Computed values

Al2Ga2SrZn2 in R-3m, No. 166, keeping the SrMg2Zn2Ga2 lattice by r2SCAN => density of electronic states g(E) within roughly 0.2 eV on either side of the Fermi level 0.301 states/eV per atom
Nb8Pd in I4/mmm, No. 139 by LDA => density of electronic states g(E) within roughly 0.2 eV on either side of the Fermi level 0.909 states/eV per atom
CoTa3 in P4/mmm, No. 123 by LDA => density of electronic states g(E) within roughly 0.2 eV on either side of the Fermi level 0.939 states/eV per atom, average vF 3.794 10⁵ m/s
SrPd2In in P63/mmc, +0.5% uniaxial strain along [11-20] by HSE06 => density of electronic states g(E) within roughly 0.2 eV on either side of the Fermi level 0.379 states/eV per atom, energy relative to the unstrained structure 0.231 meV/atom, uniaxial stress σ (positive in tension) 0.617 GPa
MnP-type zirconium monotelluride by LDA => density of electronic states g(E) within roughly 0.2 eV on either side of the Fermi level 0.435 states/eV per atom
Al2Ta in Cmcm, No. 63 by HSEsol => density of electronic states g(E) within roughly 0.2 eV on either side of the Fermi level 0.246 states/eV per atom
MgNi2Y2 in Immm, No. 71, external pressure of 1.5 GPa by rMS-RPBEl => density of electronic states g(E) within roughly 0.2 eV on either side of the Fermi level 0.764 states/eV per atom
CMoNNb in P2_1/m, No. 11 by PBEsol => density of electronic states g(E) within roughly 0.2 eV on either side of the Fermi level 0.443 states/eV per atom, Hill-averaged shear modulus GH 138.0 GPa, Young's modulus (Voigt–Reuss–Hill average) 353.8 GPa, Poisson's ratio (Voigt–Reuss–Hill average) 0.282, longitudinal sound speed in the polycrystalline material 7.337 km s⁻¹, polycrystalline transverse sound velocity 4.042 km s⁻¹
GaMn in Pm-3m, No. 221 by HSE06 => density of electronic states g(E) within roughly 0.2 eV on either side of the Fermi level 0.375 states/eV per atom, spin polarization ratio near the Fermi energy -15.77 %, largest single-site spin moment (m_max) 4.266 μB
C4CaY in Cmmm, No. 65, +3% [001] uniaxial strain, lateral dimensions fixed by LDA => density of electronic states g(E) within roughly 0.2 eV on either side of the Fermi level 0.164 states/eV per atom
AlLu3N in Pm-3m, No. 221 by r2SCAN => density of electronic states g(E) within roughly 0.2 eV on either side of the Fermi level 0.373 states/eV per atom, Hill-averaged shear modulus GH 82.30 GPa, Young's modulus (Voigt–Reuss–Hill average) 196.6 GPa, elastic modulus C11 228.0 GPa, elastic modulus C12 47.05 GPa, elastic modulus C44 77.26 GPa
La2TeTi in R-3m, No. 166 by PBEsol (remark: not the ground state) => density of electronic states g(E) within roughly 0.2 eV on either side of the Fermi level 1.577 states/eV per atom, average vF 1.592 10⁵ m/s, spin polarization ratio near the Fermi energy 54.11 %, Hill-averaged shear modulus GH 12.18 GPa, Young's modulus (Voigt–Reuss–Hill average) 33.48 GPa, elastic modulus C11 59.60 GPa
Mn2S4Sn in Cmmm, No. 65, sheared by +2.25% between the [010] and [100] axes by PBEsol => density of electronic states g(E) within roughly 0.2 eV on either side of the Fermi level 0.119 states/eV per atom, largest single-site spin moment (m_max) 4.110 μB, energy relative to the unstrained structure 1.102 meV/atom, tangential stress 0.835 GPa
GeLaPd in I4_1md, No. 109 by HSE12s => density of electronic states g(E) within roughly 0.2 eV on either side of the Fermi level 0.488 states/eV per atom
Al3Ni2Sr in P6/mmm, No. 191 by AM05 => density of electronic states g(E) within roughly 0.2 eV on either side of the Fermi level 0.806 states/eV per atom
AuGa2 in Ibam, No. 72 by HSE03 => density of electronic states g(E) within roughly 0.2 eV on either side of the Fermi level 0.288 states/eV per atom
In4Ni in Pm-3m, No. 221 by SOGGA => density of electronic states g(E) within roughly 0.2 eV on either side of the Fermi level 0.512 states/eV per atom
Nb3W2V in P4/mmm by r2SCAN+SOC => density of electronic states g(E) within roughly 0.2 eV on either side of the Fermi level 1.022 states/eV per atom
Sc3GeSe2 in Immm by LDA (VWN) => density of electronic states g(E) within roughly 0.2 eV on either side of the Fermi level 0.338 states/eV per atom
AuPd2Sc in P4/mmm, No. 123 by LDA => density of electronic states g(E) within roughly 0.2 eV on either side of the Fermi level 0.191 states/eV per atom, average vF 3.768 10⁵ m/s
Co2IrNb in P4/mmm, No. 123, -0.8% (110) biaxial strain by r2SCAN => density of electronic states g(E) within roughly 0.2 eV on either side of the Fermi level 0.642 states/eV per atom, average vF 3.602 10⁵ m/s, isotropically averaged Drude plasma energy 4.723 eV, orientation-averaged ρλ product 10.70 10⁻¹⁶ Ω m², energy relative to the unstrained structure 2.994 meV/atom, average in-plane stress (tensile positive) -4.698 GPa
Au2CaPb2Sc in P-3m1, No. 164 by mBEEF => density of electronic states g(E) within roughly 0.2 eV on either side of the Fermi level 0.511 states/eV per atom
Al2RhRu in Fm-3m, No. 225 by HSE06 => density of electronic states g(E) within roughly 0.2 eV on either side of the Fermi level 0.198 states/eV per atom, average vF 11.46 10⁵ m/s
D022 NbAl3 in I4/mmm by MS-B86bl => density of electronic states g(E) within roughly 0.2 eV on either side of the Fermi level 0.154 states/eV per atom, average vF 2.874 10⁵ m/s